At the r2SCAN molecular dynamics level, one impact of a neutral 15 eV Ar atom on silicon (100) (clean p(2×2) buckled-dimer starting surface, added chlorine coverage 10.2 nm⁻²) (θ = 0°, impact point 0.1 Å from the uppermost Si atom, impact parameter 1.85 Å to an Cl at +1.0 Å and 0.10 Å to an Si at 0 Å relative to the top, T_s = 0 K) (remark: not checked against measurements; one trajectory, not a mean) shows a number of original slab bonds still broken between the remaining atoms after relaxation of 0.00.